First-principles data

Compound & Symmetry & Functional & r²SCAN bandgap Eg with SOC [eV] \\
\hline
Al2SiTe & P-4m2 & r2SCAN with spin-orbit coupling & 0.51 \\
TlGe3SbTe5 & R3m & r2SCAN with spin-orbit coupling & 0.17 \\
HgGaSbTe & R3m & r2SCAN with spin-orbit coupling & 0.00 \\